DFT results

Nb3SbO10 (#8) was studied in GGA-PBE (remark: doubtful: it includes the strain energy of another functional's geometry), where its mixing energy relative to Sb2O5 and Nb2O5 in the Cmcm structure equals 15.61 meV/atom.